First-principles data

## amorphous TiO2 with 4.1 OH per nm², reaction Ru(acac)2(CO)2 → RuC12H14O6* (in which its C bonds to the surface's O; Ru(acac)2(CO)2 = bis(acetylacetonato)dicarbonylruthenium), 1.46 nm² cell
HSE06-D3(BJ)//r²SCAN+rVV10 results
remark: not checked against measurements; one patch of a glass that a learned potential made
reaction energy (from the separated reactants to the adsorbed products): -0.74 eV

## non-crystalline HfO2 with 6.7 surface OH groups per square nanometer, HfCl4 adsorbed on a full inhibitor layer of acetylacetone (enol) (bound by Hacac + OH* → C5H7O2* + H2O; 3.3 per nm²), less one molecule per cell,, A = 1.19 nm² per cell
ωB97M-V//r²SCAN+rVV10 results
remark: not checked against measurements; one patch of a glass that a learned potential made
molecular adsorption energy (negative if bound): -1.62 eV

## dehydrated a-SiO2 (1.4 free OH nm⁻², strained and exposed Si), reaction O-H* + Ru(tmm)(CO)3 → O-Ru(CO)3(tmm·H)* (Ru(tmm)(CO)3 = tricarbonyl(trimethylenemethane)ruthenium) at a full inhibitor layer of (dimethylamino)trimethylsilane (bound by SiMe3(NMe2) → SiC3H9* + C2H6N*; 0.7 per nm²), 10 Pa gas pressure, 1.45 nm² cell
transition-state theory on HSE06-D3(BJ)//r²SCAN+rVV10 results
remark: not checked against measurements; one patch of a glass that a learned potential made; the product can fall back, so it assumes a further step that takes 1 s; the slab has a lower form; with estimated vibrations
log10 of the net rate per site in s⁻¹, ignoring competing reactions (150 °C): -7.1
log10 of the net rate per site in s⁻¹, ignoring competing reactions (250 °C): -7.7
log10 of the net rate per site in s⁻¹, ignoring competing reactions (350 °C): -8.6

## clean (110) facet of Mo, MoCl5 adsorbed on a full inhibitor layer of 1-hexene (bound by BuCHCH2 → BuCHCH2*; 3.3 per nm²), less one molecule per cell,, A = 1.54 nm² per cell
rev-vdW-DF2//r²SCAN+rVV10 results
remark: not checked against measurements; the inhibitors move aside, over an unknown barrier
molecular adsorption energy (negative if bound): -5.98 eV

## clean (110) facet of W, reaction HfCl4 → HfCl3* + Cl* at a full inhibitor layer of pinacolborane (bound by HBpin → BC6H12O2* + ½ H2; 2.7 per nm²), less one molecule per cell,, 10 Pa gas pressure, 1.48 nm² cell
transition-state theory on optB88-vdW//r²SCAN+rVV10 results
remark: not checked against measurements; the inhibitors move aside, over an unknown barrier; with estimated vibrations
log10 of the rate constant of the reaction from the adsorbed state in s⁻¹ (250 °C): 10.7

## non-crystalline Al2O3 with 7.2 surface OH groups per square nanometer, MoCl5 adsorbed on a full inhibitor layer of 1,2-ethanedithiol (bound by ethanedithiol + OH* → C2H5S2* + H2O; 2.7 per nm²), A = 1.11 nm² per cell
transition-state theory on rev-vdW-DF2//r²SCAN+rVV10 results
remark: not checked against measurements; one patch of a glass that a learned potential made; the reference layer relaxed to a lower form; the slab has a lower form; with estimated vibrations
Arrhenius activation energy of molecular desorption (400 °C): 1.14 eV
log10 of the rate constant of molecular desorption in s⁻¹ (250 °C): 7.2
log10 of the rate constant of molecular desorption in s⁻¹ (400 °C): 9.7
log10 of the rate constant of molecular desorption in s⁻¹ (550 °C): 11.2

## bare β-Mo2N(001), reaction MoCl5 → MoCl4* + Cl*, 1.44 nm² cell
optB88-vdW//r²SCAN+rVV10 results
remark: not checked against measurements; its electronic state is in doubt; r2SCAN+rVV10's magnetism here may be an artefact; the slab has a lower form
reaction energy (from the separated reactants to the adsorbed products, with the surface annealed): -6.89 eV

## amorphous MoO3 with 4.1 OH per nm² (a model of molybdenum's native oxide), carrying the product of Mo(MeCp)(CO)2(NO) → Mo(MeCp)(CO)(NO)* + CO, reaction Mo(MeCp)(CO)(NO)* + H2 → MoH(CO)(NO)* + MeCpH, 10 Pa gas pressure, 1.46 nm² cell
transition-state theory on optB88-vdW//r²SCAN+rVV10 results
remark: not checked against measurements; a higher saddle may lie on the way; a lower path may exist; a spin crossing wasn't calculated; its electronic state is in doubt; one patch of a glass that a learned potential made; the precursor's own reaction is doubtful
log10 of the net rate per site in s⁻¹, ignoring competing reactions (150 °C): -15.7
log10 of the net rate per site in s⁻¹, ignoring competing reactions (250 °C): -12.0
log10 of the net rate per site in s⁻¹, ignoring competing reactions (350 °C): -9.6
log10 of the net rate per site in s⁻¹, ignoring competing reactions (450 °C): -7.8

## bare Pt(111), H2O adsorbed on a full inhibitor layer of pyridine (bound by pyridine → C5H4N* + ½ H2; 4.2 per nm²), 1.67 nm² cell
transition-state theory on rev-vdW-DF2//r²SCAN+rVV10 results
remark: r2SCAN+rVV10 missed its lab check on layers' densities and losses
log10 of the rate constant of molecular desorption in s⁻¹ (150 °C): 12.8

## clean (0001) facet of Ru, reaction HfCp(NMe2)3 → C11H22HfN3* + H* (by C-H scission; HfCp(NMe2)3 = (cyclopentadienyl)tris(dimethylamido)hafnium) at a full inhibitor layer of (dimethylamino)dimethyl(octyl)silane (bound by SiMe2(nOct)(NMe2) → SiC12H28N* + ½ H2; 1.9 per nm²), less one molecule per cell,, A = 1.57 nm² per cell
rev-vdW-DF2//r²SCAN+rVV10 results
remark: not checked against measurements; the reference layer relaxed to a lower form
transition-state energy (relative to the separated reactants): -0.11 eV
activation barrier (from the adsorbed state): 1.01 eV
shift of the transition-state energy by the inhibitor (inhibited less uninhibited surface, each at its best site): 2.22 eV
reaction energy (from the separated reactants to the adsorbed products): -0.78 eV

## Ru(0001), with a quarter layer of O in hcp hollows (2×2) versus amorphous SiO2 with 4.1 OH per nm², initial uptake of (cyclopentadienyl)tris(dimethylamido)hafnium with no inhibitor, precursor at 10 Pa
transition-state theory on optB88-vdW//r²SCAN+rVV10 (no better than guessing on published processes) results
remark: r2SCAN+rVV10 missed its lab check on sticking probabilities; first steps on ideal surfaces, not a film's selectivity; one patch of a glass that a learned potential made; the slab has a lower form; this approach missed its lab check on selectivity; uptake on O-covered Ru may be too high
log10 of the uptake rate on O-covered Ru over that on SiO2 (150 °C): 0.0
log10 of the uptake rate on O-covered Ru over that on SiO2 (250 °C): 0.0
log10 of the uptake rate on O-covered Ru over that on SiO2 (350 °C): 0.0

## bare Cu(111), reaction [C7H8N]* + HfCl4 → Cl* + [C7H8N]HfCl3 at a full inhibitor layer of p-toluidine (bound by toluidine → C7H8N* + ½ H2; 4.0 per nm²), less one molecule per cell,, 1.48 nm² cell
r²SCAN+rVV10 results
remark: not checked against measurements; from a constrained structure, not a true saddle; the products lie above the transition state; the top may be a constrained point on the way into the layer
transition-state energy (relative to the separated reactants): -0.08 eV

## clean TiN(100), reaction Co(iPr-amd)2 → C16H33CoN4* + H* (by C-H scission, with the H going to the surface's N; Co(iPr-amd)2 = bis(N,N'-diisopropylacetamidinato)cobalt), 10 Pa gas pressure, 1.78 nm² cell
transition-state theory on optB88-vdW//r²SCAN+rVV10 results
remark: r2SCAN+rVV10 missed its lab check on sticking probabilities; the adsorbed molecule has a nearly broken bond; the product can fall back, so it assumes a further step that takes 1 s
log10 of the net rate per site in s⁻¹, ignoring competing reactions (150 °C): -14.9
log10 of the net rate per site in s⁻¹, ignoring competing reactions (250 °C): -12.4
log10 of the net rate per site in s⁻¹, ignoring competing reactions (350 °C): -10.7
log10 of the net rate per site in s⁻¹, ignoring competing reactions (450 °C): -9.4

## hydroxylated rutile SnO2(110) with terminal and bridging OH at 4.7 and 4.7 per nm² respectively, reaction O-H* + MoOCl4 → O-MoCl4(OH)*, A = 1.29 nm² per cell
HSE06-D3(BJ)//r²SCAN+rVV10 results
remark: r2SCAN+rVV10 missed its lab check on barriers; other bonds change too; sensitive to the slab's thickness; the saddle may be that of another motion
transition-state energy (relative to the separated reactants): -0.47 eV

## Si(100)(2×1) saturated with one NH2/H pair per dimer (all NH2 on one side of the row), reaction N-H* + Ru(dmbd)(CO)3 → N-Ru(CO)3(dmbd·H)* (Ru(dmbd)(CO)3 = tricarbonyl(2,3-dimethylbutadiene)ruthenium), A = 1.18 nm² per cell
ωB97M-V//r²SCAN+rVV10 results
remark: not checked against measurements
reaction energy (from the separated reactants to the adsorbed products): 0.61 eV

## uncovered TiN(100) compared with amorphous SiO2 having an OH density of 4.1 nm⁻², initial uptake of trihydrido(trimethylamine)aluminium with no inhibitor, precursor pressure of 10 Pa
transition-state theory on r²SCAN+rVV10 (no better than guessing on published processes) results
remark: this method missed its lab check on sticking probabilities; first steps on ideal surfaces, not a film's selectivity; one patch of a glass that a learned potential made; the slab has a lower form; this approach missed its lab check on selectivity; uptake on TiN(100) may be too high
log10 of the uptake rate on TiN(100) over that on SiO2 (150 °C): 0.0
log10 of the uptake rate on TiN(100) over that on SiO2 (250 °C): 0.0
log10 of the uptake rate on TiN(100) over that on SiO2 (350 °C): -0.2

## AlN(0001), with NH2 on three in four of the top Al atoms and NH3 on the rest, carrying the product of Ru(C6H6)(chd) → Ru(C6H6)* + chd, H2 adsorbed, 1.00 nm² cell
r²SCAN+rVV10 results
remark: its electronic state is in doubt; the polar slab has an unscreened field; the precursor's own reaction is doubtful; the reference surface relaxed to a lower form
shortest distance from the molecule's H to the surface's H: 2.33 Å
net Bader charge of the adsorbed molecule: 0.00 e

## non-crystalline InGaZnO4 with 6.9 surface OH groups per square nanometer, reaction MoOCl4 → MoOCl3* + Cl*, 10 Pa gas pressure, 1.16 nm² cell
transition-state theory on r²SCAN+rVV10 results
remark: this method missed its lab check on sticking probabilities; a higher saddle may lie on the way; one patch of a glass that a learned potential made; other bonds change too; the slab has a lower form
log10 of the reverse rate constant in s⁻¹ (250 °C): 10.8

## bare cubic TaN(100), distorted, 3-hexyne adsorbed, 10 Pa gas pressure, 1.54 nm² cell
transition-state theory on optB88-vdW//r²SCAN+rVV10 results
remark: not checked against measurements; a structure isn't fully relaxed; its electronic state is in doubt; the ideal slab's distortion is peculiar to this cell
log10 of the equilibrium fractional coverage by the intact molecule, ignoring reactions (250 °C): 0.0

## amorphous Si3N4 film surface with NH2 and NH site densities of 4.3 and 4.3 nm⁻², respectively, reaction N-H* + Ru(EtCp)2 → N-Ru(EtCp)* + EtCpH (Ru(EtCp)2 = bis(ethylcyclopentadienyl)ruthenium) at a full inhibitor layer of phenol (bound by phenol → C6H5O* + H*; 1.7 per nm²), less one molecule per cell,, A = 1.16 nm² per cell
rev-vdW-DF2//r²SCAN+rVV10 results
remark: not checked against measurements; its edge-sharing tetrahedra may be unusually reactive; one patch of a glass that a learned potential made; the slab has a lower form
reaction energy (from the separated reactants to the adsorbed products): 0.76 eV
reaction energy (from the separated reactants to the separated products): 2.13 eV

## Cu2O(100) with 5.6 bridging OH per nm² (a model of copper's native oxide), carrying the product of O-H* + Mo(NtBu)2(NMe2)2 → O-Mo(NtBu)2(NMe2)* + HNMe2, reaction Mo(NtBu)2(NMe2)* + H2 → MoH(NtBu)(NHtBu)(NMe2)*, 10 Pa gas pressure, 1.43 nm² cell
transition-state theory on r²SCAN+rVV10 results
remark: not checked against measurements; a higher saddle may lie on the way; with estimated vibrations
log10 of the prefactor of the reaction from the adsorbed state in s⁻¹ (250 °C): 10.6
log10 of the rate constant of the reaction from the adsorbed state in s⁻¹ (250 °C): 4.1

## model of the native oxide film on cobalt, wurtzite CoO(0001) with bridging OH at a surface density of 5.7 nm⁻², reaction O-H* + Ru(tmm)(CO)3 → O-Ru(CO)3(tmm·H)* (Ru(tmm)(CO)3 = tricarbonyl(trimethylenemethane)ruthenium) at a full inhibitor layer of butylphosphonic acid (bound by BuPO3H2 → PC4H10O3* + H*; 2.8 per nm²), less one molecule per cell,, 10 Pa gas pressure, 1.40 nm² cell
transition-state theory on optB88-vdW//r²SCAN+rVV10 results
remark: not checked against measurements; the reference layer relaxed to a lower form; this method nearly closes the oxide's gap; with estimated vibrations
Arrhenius activation energy of the reaction from the adsorbed state (250 °C): 1.38 eV
log10 of the rate constant of the reaction from the adsorbed state in s⁻¹ (250 °C): -0.4
log10 of the reverse rate constant in s⁻¹ (250 °C): 2.9
log10 of the forward rate per site in s⁻¹, ignoring the reverse reaction (250 °C): -3.3

## bare Ir(111), reaction MoF6 → MoF5* + F*, 1.02 nm² cell
rev-vdW-DF2//r²SCAN+rVV10 results
remark: not checked against measurements; the product is barely a minimum
reaction energy (from the separated reactants to the adsorbed products): -0.14 eV

## clean (0001) facet of Co, reaction Ru(acac)3 → C15H20O6Ru* + H* (by C-H scission; Ru(acac)3 = tris(acetylacetonato)ruthenium), 10 Pa gas pressure, 1.47 nm² cell
transition-state theory on r²SCAN+rVV10 results
remark: this method missed its lab check on sticking probabilities; a higher saddle may lie on the way; crowded by its periodic images; the adsorbed molecule has a nearly broken bond; with estimated vibrations
Arrhenius activation energy of the reaction from the adsorbed state (250 °C): 1.07 eV
log10 of the prefactor of the reaction from the adsorbed state in s⁻¹ (250 °C): 11.6
log10 of the rate constant of the reaction from the adsorbed state in s⁻¹ (250 °C): 1.3

## p(2×2) asymmetric-dimer structure of clean Ge(100), reaction Si2H6 → SiH3* + SiH3*, A = 1.28 nm² per cell
HSE06-D3(BJ)//r²SCAN+rVV10 results
remark: r2SCAN+rVV10 missed its lab check on barriers; a higher saddle may lie on the way; a lower path may exist; an unconfirmed saddle
activation barrier (from the adsorbed state): 0.89 eV
transition-state energy (relative to the separated reactants): 0.16 eV

## amorphous WO3, OH coverage 4.1 nm⁻² (native WOx model), reaction C5H13O2Si* + H2O → C5H14O3Si + H* at a full inhibitor layer of trimethoxy(propyl)silane (bound by Si(nPr)(OMe)3 + H* → SiC5H13O2* + CH4O; 2.0 per nm²), 10 Pa gas pressure, 1.46 nm² cell
transition-state theory on HSE06-D3(BJ)//r²SCAN+rVV10 results
remark: r2SCAN+rVV10 missed its lab check on layers' densities and losses; one patch of a glass that a learned potential made
Arrhenius activation energy of the reaction from the adsorbed state (250 °C): 1.04 eV
log10 of the rate constant of the reaction from the adsorbed state in s⁻¹ (250 °C): 0.6
log10 of the reverse rate constant in s⁻¹ (250 °C): 2.4
Arrhenius activation energy of desorption of the gaseous product (250 °C): 1.11 eV
log10 of the rate constant of desorption of the gaseous product in s⁻¹ (250 °C): 8.7
log10 of the reaction probability per collision (250 °C): -12.5

## a-Si2N2O (NH2: 1.7 nm⁻², OH: 3.4 nm⁻², NH: 3.4 nm⁻²), reaction O-[C3H9Si]* + Ru(EtCp)2 → O-Ru(EtCp)* + [C3H9Si]EtCp (Ru(EtCp)2 = bis(ethylcyclopentadienyl)ruthenium) at a full inhibitor layer of (dimethylamino)trimethylsilane (bound by SiMe3(NMe2) + H* → SiC3H9* + C2H7N; 2.5 per nm²), 10 Pa gas pressure, 1.18 nm² cell
transition-state theory on r²SCAN+rVV10 results
remark: not checked against measurements; from a constrained structure, not a true saddle; its edge-sharing tetrahedra may be unusually reactive; one patch of a glass that a learned potential made; the slab has a lower form; with estimated vibrations
log10 of the prefactor of the reaction from the adsorbed state in s⁻¹ (250 °C): 12.8
log10 of the rate constant of the reaction from the adsorbed state in s⁻¹ (250 °C): -38.8

## clean tungsten-terminated WC(0001), reaction Ru(EtCp)2 → C14H17Ru* + H* (by C-H scission; Ru(EtCp)2 = bis(ethylcyclopentadienyl)ruthenium) at a full inhibitor layer of (dimethylamino)trimethylsilane (bound by SiMe3(NMe2) → SiC4H12N* + CH3*; 1.1 per nm²), 10 Pa gas pressure, 0.88 nm² cell
transition-state theory on r²SCAN+rVV10 results
remark: not checked against measurements; an unconfirmed saddle; with estimated vibrations
log10 of the reverse rate constant in s⁻¹ (250 °C): 3.4
log10 of the reaction probability per collision (250 °C): -1.3